Computed values

[HSE06 hybrid DFT] diamond cubic silicon (Fd-3m, #227), molybdenum on a lattice site, charge -1, spin 1/2, about D2d symmetry, nucleus: Si with 4 Si at 2.35 to 2.36 Å, 3.87 Å from the atom with the most spin, mean of 4 alike: net spin on the atom (in its Voronoi cell) = 0.014 electrons, net s spin on the atom (in its PAW sphere) = 0.004 electrons, net p spin on the atom (in its PAW sphere) = 0.006 electrons